{"formula": "bare GaN (10-10) substrate", "case": "Al atom (bonded to 2 C and Cl, and to N of the surface) of intact adsorbed AlMe2Cl, coverage 1.01 per nm²", "xc": "r2SCAN on r2SCAN+rVV10 geometries", "remark": "at best metastable, as a reacted form is lower", "ground-state QTAIM charge of Al [e]": 2.31, "Bader charge of Al with the core hole (hole charge included) [e]": 2.39, "adsorbate's uptake of Bader electrons in response to core ionisation (overstates the charge transfer)": 0.25}
{"formula": "monoclinic hafnium oxide", "sg": "P21/c", "case": "Sn-Li pair (Sn_Hf–Li_i), net spin 0 μB at charge +1 and 1 μB at charge 0", "xc": "HSE06", "remark": "one charge is never the lowest (negative U); such values missed their lab check", "Franck–Condon shift d_FC in charge state +1, from the geometry of charge state 0 [eV]": 1.39, "Huang–Rhys factor S for relaxation in charge state +1 from the geometry of charge state 0": 27, "ħΩ (charge +1, +1/0 configuration coordinate) [meV]": 46, "ħΩ (charge 0, +1/0 configuration coordinate) [meV]": 40}
{"formula": "amorphous ternary oxide containing gallium and zinc in a mole ratio of 2 to 1", "case": "Ga atom (with a share of the trapped electrons; neighbours O at 1.91, 1.95 and 2.05 Å; nearest metal Zn at 2.39 Å; 2.9 Å from the defect) at interstitial H (charge -1; as a hydroxyl; nearest metals Ga at 2.4 Å, Ga at 2.6 Å, Ga at 2.9 Å, Zn at 3.0 Å and Ga at 3.1 Å)", "xc": "LAK on r2SCAN geometries", "remark": "such values missed their lab check; a learned potential made the glass; metals trap two of the electrons", "⁷¹Ga quadrupolar coupling constant C_Q [MHz]": -29.8, "electric field gradient asymmetry parameter": 0.71}
{"formula": "diamond cubic Si", "sg": "Fd-3m", "case": "interstitial Mg, charge +1, Td symmetry, atom: the defect's Mg, with 10 Si as neighbours", "xc": "RPBE at r2SCAN's lattice", "remark": "may depend on the cell's size and k-points", "Einstein wavenumber ν̃_E in the stiffest direction with the remaining atoms held fixed [cm-1]": 315}